Simulation summary

GaBAl4N6 (Cm) by MACE-MPA-0 (machine-learned potential) (remark: doubtful: the cell and its end members may not have kept one structure) => excess enthalpy over a mechanical mixture of Cm GaAl2N3 and Cm BAl2N3 58.70 meV per atom